DFT results

Compound	System	Method	Remark	Minimum segregation energy over all sites, relative to the most stable bulk Mo site (negative if bound) [eV]
O-decorated Σ9 (221)[1-10] symmetric tilt grain boundary in bcc Mo	number of solute atoms per unit GB area = 1.12 nm⁻²	RPBE	the same calculation in r2SCAN missed its lab check	-2.60